{"compound": "InCd2NaS4", "space_group": "I-42m, #121", "method": "HSE06", "V/N [Å3/atom]": 26.1}
{"compound": "AlZr2N", "space_group": "C2/m, #12", "method": "PBEsol", "near-Fermi-level density of states (DOS, window half-width ≈ 0.4 eV) [states/eV per atom]": 0.379, "isotropic shear modulus μ (Hill approximation) [GPa]": 85.91, "modulus of elasticity (Hill average) [GPa]": 215.5, "νH": 0.254, "polycrystalline longitudinal elastic wave velocity vl [km/s]": 6.726, "isotropic aggregate VS [km/s]": 3.862}
{"compound": "WMo5N6", "space_group": "R32", "system": "Zr substituting for Mo (site 1 of 3), 1 in 20", "method": "HSE06", "remark": "doubtful: the cell isn't fully relaxed", "substitution energy E_sub [eV]": -3.37}
{"compound": "orthorhombic CuGeO3", "space_group": "Pmma", "method": "BEEF-vdW", "remark": "not the ground state", "largest on-site spin moment [μB]": 0.631}
{"compound": "tetragonal BaO2", "space_group": "I4/mmm, #139", "system": "(100) facet, 3.8 Å thin film", "method": "r²SCAN", "computed smallest direct gap [eV]": 3.365}
{"compound": "ordered GaP0.6As0.4", "space_group": "Imm2, #44", "system": "(100) facet, 7.8 Å thin film", "method": "r²SCAN", "electron affinity [eV]": 3.99}
{"compound": "Sc3InGa2N6", "space_group": "Pm", "system": "C substituting for N (next to 3 Ga and 3 Sc), 1 in 12", "method": "r²SCAN", "a [Å]": 4.534, "unit-cell edge length b [Å]": 4.477, "lattice constant c [Å]": 6.976, "avg. dopant–NN distance (6 neighbors) [Å]": 2.239, "relative change in volume per atom [%]": 1.237}
{"compound": "VMo2Se6", "space_group": "Cm, #8", "system": "neutral Mo vacancy (Vac_Mo) (site 2 of 2), supercell size: 27 atoms", "method": "r2SCAN+rVV10", "mean outward displacement of first-shell atoms from the defect site [Å]": -0.114, "maximum atomic displacement in the host lattice [Å]": 0.450}
{"compound": "NaMg2AlS4", "space_group": "I-42m", "system": "(100) surface, 6.0 Å film", "method": "WC", "IP [eV]": 5.45}
{"compound": "Sn4AuPd", "space_group": "P4/mmm, #123", "system": "substitutional Sb on the Sn site (SbSn), 1/16 substitution", "method": "SOGGA11", "remark": "doubtful: it includes the strain energy of another functional's geometry", "substitution energy E_sub [eV]": 0.44}
{"compound": "Mn5Ta", "space_group": "Cmmm, #65", "method": "PET-OMat-S (machine-learned potential)", "Debye characteristic temperature from elastic data [K]": 393.9}
{"compound": "Ga4YLaCa2Si2Ge2", "space_group": "C2/m, #12", "method": "PBEsol", "formation enthalpy [eV atom⁻¹]": -0.61}
{"compound": "In4AuBa2Ge3", "space_group": "C222, #21", "system": "substitutional Bi on the Ge site (BiGe) (4-fold site), 1/9 substitution", "method": "optPBE-vdW", "near-Fermi-level density of states (DOS, window half-width ≈ 0.4 eV) [states/eV per atom]": 0.407}
{"compound": "Al2Ga4As5Sb", "space_group": "P1, #1", "system": "neutral As vacancy (VAs) (site 1 of 5), supercell size: 24 atoms", "method": "HSE06", "computed HOMO-LUMO energy gap ΔEHL [eV]": 0.000}
{"compound": "Ga2InScO6", "space_group": "Cm, #8", "system": "neutral O vacancy (VO) (next to 1 Ga), 30-site supercell, all Δμ = 0 relative to the elemental phases", "method": "MACE-MPA-0+D3(BJ) (machine-learned potential)", "formation energy [eV]": 4.80}
{"compound": "RhInF6", "space_group": "R-3, #148", "system": "substitutional Ru on the Rh site (RuRh), 1/4 substitution", "method": "r²SCAN", "total spin magnetic moment of the cell [μB]": 1, "largest on-site spin moment [μB]": 0.881}
{"compound": "antifluorite Mg2Ge", "space_group": "Fm-3m", "system": "(110) surface, 6.7 Å film", "method": "HSE06", "remark": "doubtful: it includes the strain energy of another functional's geometry", "specific surface energy [J/m2]": 0.90}
{"compound": "Ni9TiSb2", "space_group": "P4/mmm, #123", "system": "neutral Ni vacancy (VNi) (site 4 of 4), 48-site supercell, all Δμ = 0 relative to the elemental phases", "method": "r²SCAN", "formation energy [eV]": 1.23}
{"compound": "MgLa2TiO6", "space_group": "P21/c", "system": "Sc substituting for La, 1 in 8", "method": "PBEsol", "computed largest energy gap near the Fermi level [eV]": 3.272, "computed HOMO-LUMO energy gap ΔEHL [eV]": 3.272}
{"compound": "BaLiP", "space_group": "P-6m2, #187", "system": "substitutional La on the Ba site (LaBa), 1/8 substitution", "method": "optB88-vdW", "remark": "doubtful: the moment doesn't fit the electron count, so bands are partly filled on this k-mesh", "total spin magnetic moment of the cell [μB]": 0.786, "largest on-site spin moment [μB]": 0.112}
{"compound": "Al2Pt5Ni", "space_group": "I4/mmm, #139", "method": "r²SCAN", "remark": "doubtful: the cell and its end members may not have kept one structure", "E_mix (ref. Ni3Al and Pt3Al, both Pm-3m) [meV atom⁻¹]": -27.96}
{"compound": "ordered HfIrCoIn0.5Al0.5", "space_group": "P-4m2, #115", "system": "substitutional Zn on the Co site (ZnCo), 1/8 substitution", "method": "r²SCAN", "a [Å]": 4.448, "lattice constant c [Å]": 6.337, "avg. dopant–NN distance (14 neighbors) [Å]": 2.931, "relative change in volume per atom [%]": 0.789}
{"compound": "NbZrHf2N4", "space_group": "P4/mmm, #123", "system": "neutral N vacancy (VN) (next to 2 Hf, 2 Nb and 2 Zr), 32-site supercell, all Δμ = 0 relative to the elemental phases", "method": "OFR2", "remark": "doubtful: it includes the strain energy of another functional's geometry", "formation energy [eV]": 2.60}
{"compound": "ordered Mg0.5Zn0.5Se0.125Te0.875", "space_group": "Pmm2, #25", "method": "PBEsol", "remark": "doubtful", "static dielectric constant κ": 9.7}